Si: silicon with 1 C, 1 F and 1 H added, and 3 Si removed, in charge state −1, structure 0cfb68 was studied in DFT-r2SCAN, where its total energy change from the initial state equals -2.94 eV.